Simulation summary

Formula, Symmetry, Case, Theory, Remark, Result
wurtzite-structure AlN containing 8.33 at.% calcium and 8.33 at.% hafnium relative to total cations, -, "(0001) film at -1% biaxial strain, one quasi-random Al40Ca4Hf4N48 cell, uniform polarization reversal through the layered hexagonal structure", DFT-PBEsol, not checked against measurements, "switching barrier E_b 393.1 meV per formula unit; energy of the switched state relative to the initial state, with the dopant sites unchanged 16.1 meV per formula unit; spontaneous polarisation along c, taken as half the switched charge 127.1 μC/cm2"
bare buckled-dimer Ge(100)-p(2×2) surface, -, "band of the C-H stretch of CH3 bonded to N (the higher in wavenumber of 2 such; one mode per cell) at the reacting site after the step Hf(NEtMe)4 → Hf(NEtMe)3* + NEtMe*, 1.3 nm² cell", r²SCAN+rVV10, the product may have lower forms, mean length of the bonds involved in the stretch 1.102 Å; bond-projected interatomic force constant in Cartesian coordinates 27.1 eV/Å²
rhenium at the coincidence-lattice interface of copper (111) with the tantalum-terminated (0001) face of WC-type TaN, -, "one solute atom per 0.66 nm², matched at 4:3 surface cells, rotated by 30°, TaN strained by -0.6% and -0.6%", RPBE, "the same calculation in r2SCAN missed its lab check; an idealized interface, with no sites tried inside the TaN; the conductor would break within itself first", "change in Griffith work of interfacial separation per solute atom (Rice-Wang, negative if embrittling), solute on the TaN fracture surface 0.12 eV"
"amorphous Si2N2O with NH2, OH and NH surface densities of 1.7, 3.4 and 3.4 nm⁻², respectively", -, "etch step (*NH)2(*O)SiF + HF(g) + NH3(g) → (*NH)2SiF2 + *OH + NH3(g) (HF breaking the Si-O back bond, with NH3 as the proton's relay), at the Si that starts bonded to F at 1.59, O at 1.64, N at 1.69 and N at 1.71 Å, whose 1.64 Å bond breaks, 1.18 nm² cell", rev-vdW-DF2//r²SCAN+rVV10, "not checked against measurements; a proton is already shared or passed in the adsorbed state; one patch of a glass that a learned potential made; one site of one small amorphous model; the surface is metastable, as it has a lower form", coadsorption energy E_coads of both reactant molecules (negative = bound) -1.57 eV
"(CH3)3CN dissociation step Mo((CH3)3CN)2(N(CH3)2)2* → Mo((CH3)3CN)(N(CH3)2)2* + (CH3)3CN* on Mo(321), CO precoverage 5.4 nm⁻²", -, 1.67 nm² cell, optB88-vdW//rev-vdW-DF2, "the same calculation in rev-vdW-DF2 missed its lab check on clean surfaces' barriers; the barrier may be far too high, as the path may not begin at the reactant's lowest pose; the layer rearranges into a higher form than its reference, and a lower one may exist; the clean surface's value is doubtful", "coverage-induced shift of the transition-state energy from its clean-surface value, both relative to the gas phase 1.55 eV"
HZO, "Pc, #7", "lanthanum-scandium pair (La_{Zr}–Sc_{Hf}), an ordered alloy, in its lowest form at each charge", DFT-HSE06, the pair may not be bound; not checked against measurements, "ΔE^f (q = -2, E_F = E_v, hydrostatic, ΔV/V_0 = -1.5%) 304 meV; ΔE^f (q = -2, E_F = E_v, hydrostatic, ΔV/V_0 = +1.5%) -288 meV; formation energy at -2% (001) biaxial strain relative to the unstrained crystal, charge state -2, Fermi level at the valence band maximum 481 meV; formation energy at +2% (001) biaxial strain relative to the unstrained crystal, charge state -2, Fermi level at the valence band maximum -455 meV; change in defect formation energy at -1% strain under uniaxial stress along [100], charge state -2, Fermi level at the VBM 25 meV; change in defect formation energy at +1% strain under uniaxial stress along [100], charge state -2, Fermi level at the VBM -26 meV"
In2O3 in the amorphous phase, -, "O atom (bonded to 4 In; 3.36 Å from the defect) at interstitial H (charge -1; as H on metal; nearest metals In at 2.0 Å, In at 2.1 Å, In at 2.4 Å, In at 2.8 Å and In at 3.3 Å)", DFT-r2SCAN, "such values missed their lab check; a learned potential made the glass; usually not the lowest form at this charge; the sign means little, as η is near 1", ¹⁷O quadrupole coupling constant (C_Q) 1.31 MHz; electric field gradient asymmetry parameter 0.95
amorphous indium gallium zinc oxide with an atomic ratio of In:Ga:Zn = 3:1:2, -, "Zn atom (neighbours O at 2.01, 2.08, 2.11, 2.13, 2.18 and 2.43 Å; nearest metal Ga at 2.77 Å; 3.75 Å from the defect) at an O vacancy (charge +2; the missing O was bonded to 3 In; nearest metals In at 2.5 Å, In at 2.6 Å, In at 3.0 Å, Zn at 3.2 Å and Zn at 3.4 Å)", LAK on r²SCAN geometries, such values missed their lab check; a learned potential made the glass, electric quadrupole interaction constant C_Q(⁶⁷Zn) 14.8 MHz; electric field gradient asymmetry parameter 0.64
reaction Ru(C6H6)(chd)* + O* → Ru(cyclo[CH2CHCHCHCHCH])(C6H6)* + OH* on Ru(10-15) precovered with 5.9 O per nm², -, "1.69 nm² cell, chd: 1,3-cyclohexadiene", harmonic transition-state theory on rev-vdW-DF2, "this method missed its lab check on clean surfaces' barriers; the layer rearranges into a higher form than its reference, and a lower one may exist; an adsorbate's ring lies on the surface, and has nearly left its metal; the barrier may be far too high, as the path may not begin at the reactant's lowest pose; the search may have missed a lower arrangement of the layer; may be too fast, as any rise to the separated fragments isn't counted", "200 °C forward rate constant per site at unit coverages, log10(k/s⁻¹) -3.9; 300 °C forward rate constant per site at unit coverages, log10(k/s⁻¹) -0.9; 400 °C forward rate constant per site at unit coverages, log10(k/s⁻¹) 1.2"
gallium(III) arsenide, "F-43m, #216", "interstitial O at the As core of the Lomer edge dislocation, Burgers vector 1/2⟨110⟩, line along ⟨110⟩, glide plane (001), core structure: 5/7 ring, one defect per 16.0 Å of line", DFT-r2SCAN, "this method missed its lab check in Si; may be much too strong, as the cell's other dislocations add to the shear; the clean dislocation would itself be charged; includes the potential of a charged line, which depends on the cell; the crystal between the cell's cores is strongly sheared", "binding energy to the dislocation, positive if they attract, Fermi level 47% of the way up the gap, charge -2 at the core and 0 in the bulk 1.73 eV"
amorphous In-Ga oxide (In:Ga = 1:2), -, "Ga atom (with a share of the trapped electrons; neighbours O at 1.84, 1.95 and 2.05 Å; nearest metal Ga at 2.63 Å; 1.49 Å from the defect) at an O vacancy (charge 0; the missing O was bonded to 3 Ga; nearest metals Ga at 1.5 Å, Ga at 1.5 Å, Ga at 2.4 Å, Ga at 3.0 Å and Ga at 3.0 Å)", DFT-r2SCAN, not checked against measurements; a learned potential made the glass; with the core hole its sign may differ, initial-state contribution to the Ga 1s binding energy shift from the average over Ga atoms in the defect-free film 0.35 eV; change in the atom's initial-state Ga 1s binding energy on introducing the defect 0.24 eV
aluminum nitride, -, "magnesium-oxygen pair (Mg_{Al}–O_{N}), charge +1, spin 1/2, about Cs symmetry", r²SCAN on HSE06 geometries, -, net unpaired spin on all aluminum atoms combined -0.01 electrons; net unpaired spin on all magnesium atoms combined 0.02 electrons; net unpaired spin on all nitrogen atoms combined 0.99 electrons; net unpaired spin on all oxygen atoms combined 0.00 electrons
amorphous InGaO_x (In/Ga = 1/5), -, "Ga atom (neighbours O at 1.84, 1.90 and 1.90 Å; H at 1.53 Å; nearest metal Ga at 3.00 Å; 1.53 Å from the defect) at interstitial H (charge -1; as H on metal; nearest metals Ga at 1.5 Å, Ga at 2.7 Å, Ga at 2.9 Å, In at 3.2 Å and Ga at 3.3 Å)", r²SCAN ΔSCF, "not checked against measurements; a learned potential made the glass; usually not the lowest form at this charge; includes a lasting rearrangement of the glass; without the cell's charged background, about 0.2 eV higher per unit of positive charge", Ga 2p binding energy relative to the average for gallium in the defect-free film 0.12 eV
titanium disilicide, "Cmcm, #63", titanium-site magnesium (Mg_{Ti}), RPBE on r²SCAN geometries, not checked against measurements, "defect formation energy of dissolved Mg, chemical potentials fixed by bulk Mg and bulk Ti 2.77 eV"
monoclinic hafnium dioxide, -, "hafnium-site arsenic (As_{Hf}), charge +1, no free-carrier scattering, 1e20 defects/cm³, averaged over directions", r²SCAN + T-matrix and Boltzmann transport, this method missed its lab check on dopants that give free carriers; the defect's scattering is probably a little low; the host's anharmonic force constants fit less well than usual, κ_L at 200 K 16.5 W/mK; κ_L at 400 K 8.44 W/mK; κ_L at 600 K 5.87 W/mK
amorphous indium gallium zinc oxide with an atomic ratio of In:Ga:Zn = 1:2:1, -, "In atom (with a share of the trapped electrons; neighbours O at 2.25, 2.26, 2.29 and 2.61 Å; nearest metal Ga at 2.73 Å; 2.8 Å from the defect) at interstitial H (charge -1; as a hydroxyl; nearest metals Ga at 2.5 Å, Ga at 2.5 Å, Ga at 2.8 Å, In at 2.8 Å and In at 3.0 Å)", LAK ΔSCF on r²SCAN geometries, "not checked against measurements; a learned potential made the glass; it may ionize in a larger cell; metals trap two of the electrons, and in HSE06 such forms are almost never as stable as charge +1; includes a lasting rearrangement of the glass; without the cell's charged background, about 0.2 eV higher per unit of positive charge", In 3d binding energy relative to the average for indium in the defect-free film -0.34 eV
amorphous indium gallium zinc oxide with an atomic ratio of In:Ga:Zn = 2:3:1, -, "O atom (of a hydroxyl; neighbours Ga at 2.05 Å (which has 6 O), Ga at 2.12 Å (5 O), In at 2.25 Å (5 O); H at 0.972 Å; 0.97 Å from the defect) at an O vacancy holding two H (charge +2; as one H on metal and a hydroxyl; the missing O was bonded to 2 In and 2 Ga; nearest metals Ga at 1.9 Å, Ga at 2.4 Å, In at 2.5 Å, In at 3.0 Å and In at 3.4 Å)", LAK on r²SCAN geometries, such values missed their lab check; a learned potential made the glass, ¹⁷O quadrupole coupling constant (C_Q) -5.59 MHz; electric field gradient asymmetry parameter 0.50
Mg on Hf's site near the interface of monoclinic HfO2(001) on amorphous SiO2, -, "1.2 Å into the monoclinic HfO2 from interface 2, at a site bonded to 7 O", HISS, one site in one model; the same calculation in HSE06 missed its lab check, "trap energy above the monoclinic HfO2 valence band, -1/-2 transition 2.34 eV"
Si–N bond cleavage in SiH(OH)2-NHSiH3 (a silicon nitride cluster model) by HF2⁻ with NH4⁺ in aqueous solution, -, "3 further explicit waters, etchant at 1 mol/L, its parts already together, associative path", ωB97M-V/SMD//B3LYP-D4, this method missed its lab check; the change with temperature is unreliable; ωB97M-V's Si-N barriers are far below those from measured etch rates, "overall free-energy barrier ΔG‡ (80 °C, largest climb from the reactants or any earlier minimum) 60.5 kJ mol⁻¹; decadic logarithm of the Eyring–Polanyi rate per bond in s⁻¹ at 80 °C with the pre-formed etchant complex at 1 mol dm⁻³ 3.9"
rutile GeO2, P42/mnm, "Mo on Ge's site, charge 0, spin 1, about D2h symmetry, nucleus: O with 2 Ge at 1.86 to 1.88 Å and 1 Mo at 1.99 Å, 1.99 Å from the atom with the most spin, mean of 4 alike", DFT-HSE06, -, ¹⁷O A-tensor eigenvalue of smallest magnitude 2.56 MHz; ¹⁷O HFC principal value A_ii (second largest in magnitude) -2.92 MHz; ¹⁷O A-tensor eigenvalue of largest magnitude 5.42 MHz; core contribution to the ¹⁷O Fermi contact term 1.82 MHz
gallium(III) nitride, "F-43m, #216", "cleavage on the (110) plane, cut between atomic planes 1.59 Å apart, with Ga and N outermost on both sides", DFT-r2SCAN, -, traction at a rigid opening displacement of 1.05 Å 26.7 GPa; traction at a rigid opening displacement of 1.4 Å 17.2 GPa; traction at a rigid opening displacement of 1.9 Å 7.94 GPa; traction at a rigid opening displacement of 2.6 Å 2.89 GPa; traction at a rigid opening displacement of 3.6 Å 0.71 GPa
rock-salt TaC, Fm-3m, "Ni on Ta's site next to a vacancy of Ta, in the lowest form on its migration path", DFT-r2SCAN, a rival form or path lies close; not checked against measurements, relaxation volume -2.7 Å3
wurtzite Al0.67Sc0.33N(0001) capacitor with Ru(0001) electrodes under short-circuit boundary conditions, -, "8 cation planes thick, ordered alloy with zigzag chains of the rarer cation, hcp Ru strained to fit the film, abrupt single-domain model, with 1/3 N removed for each outermost cation at its top interface, polarized away from the top interface", PBEsol on r²SCAN+rVV10 geometries, not checked against measurements; includes any change in the interface's reconstruction, "energy change from the stoichiometric interface (relative to N2 at 0 K, uncorrected) 1.77 eV per N removed"
Al(CH3)2 on Al/Sc-terminated Al3Sc(111) with preadsorbed acac (2.5 nm⁻²), -, "2.03 nm² cell, acac: acetylacetonate", rev-vdW-DF2, this method missed its lab check on clean surfaces; the clean surface's cell may differ in width; it binds differently on the clean surface, shift in adsorption energy vs. the clean surface (positive if weaker) -0.23 eV
MgZnO2, "Pmc21, #26", "lithium interstitial (Li_{i}), an ordered alloy", r²SCAN with HSE06 band edges, a lower state may be missing, max. stable charge state q 1 e; lowest stable charge state 0.00 e
RuSi, Pm-3m, "in shear on (123) along [-1-11], other stresses relaxed", DFT-r2SCAN, past the first instability in r2SCAN, "min. phonon freq. (17.5% shear strain, small-supercell q-points, excl. Γ acoustic modes, imaginary if < 0) -2.20 THz"
Si2H6(ads) → SiH3SiH2(ads) + H(ads) over Cp-precovered (1.9 per nm²) Co/Si-terminated CoSi(100), -, 1.56 nm² cell, harmonic transition-state theory on r²SCAN+rVV10//rev-vdW-DF2, the same calculation in rev-vdW-DF2 missed its lab check on clean surfaces' barriers; the slab's lower magnetic state isn't used, "log10 of the site-normalized backward rate constant in s⁻¹ at unit coverages, 300 °C 6.8; log10 of the reactive sticking coefficient at 300 °C, neglecting site blocking by the layer 0.0"
CH2OH adsorbed on Cl-precovered Rh(211) with 5.6 Cl atoms per nm², -, 1.07 nm² cell, r²SCAN+rVV10//rev-vdW-DF2, the same calculation in rev-vdW-DF2 missed its lab check on clean surfaces; the slab's lower magnetic state isn't used, "E_form (ref. CH4(g), H2O(g), H2(g)) 1.02 eV; shift in adsorption energy vs. the clean surface (positive if weaker) 0.49 eV"
SiF3-SiF3 silicon cluster model with its Si-Si bond oxidized by HO2⁻ in aqueous solution, -, "3 further explicit waters, etchant at 1 mol/L, an alternative to the lowest path found, multistep oxidation", PBE0-D3(BJ)/SMD//B3LYP-D4, this method missed its lab check, "overall free-energy barrier ΔG‡ (25 °C, largest climb from the reactants or any earlier minimum) 28.8 kJ mol⁻¹"
"SrZrO3 perovskite, Sr site shared with 1 Bi and 1 K per 8 formula units", -, "lowest arrangement found, stress-free, space group P1, pseudocubic axes a ≤ b ≤ c", r²SCAN+rVV10, not checked against measurements; functionals give different space groups, a-axis lattice constant 4.095 Å; lattice parameter b 4.106 Å; lattice parameter c 4.109 Å; V_f.u. 69.08 Å3; average inter-octahedral bond angle at the shared anions 155.8 deg; greatest deviation of any interaxial angle from 90° 0.6 deg
gaseous AlMe3(NCMe), -, name: (acetonitrile)trimethylaluminium, binary-encounter-Bethe (BEB) theory on G0W0 levels//ωB97X-D3(BJ), not checked against measurements, "k_iz (Maxwellian, T_e = 2 eV) 6.9e-16 m³/s; k_iz (Maxwellian, T_e = 3 eV) 5.1e-15 m³/s; k_iz (Maxwellian, T_e = 5 eV) 3.1e-14 m³/s; k_iz (Maxwellian, T_e = 10 eV) 1.5e-13 m³/s"
the reaction Ni(CH2CHCH2)(Cp)* → Ni(CH2CCH2)(Cp)* + H* on Ni-terminated δ-Ni2Si(100) (axes b < a < c) precovered with 7.6 H per nm², -, 1.05 nm² cell, optB88-vdW//rev-vdW-DF2, "the same calculation in rev-vdW-DF2 missed its lab check on clean surfaces' barriers; the layer rearranges into a higher form than its reference, and a lower one may exist; an adsorbate's ring lies on the surface, and has nearly left its metal; the surface itself rearranges; only an estimate, as no saddle converged", activation barrier relative to the adsorbed reactant 0.99 eV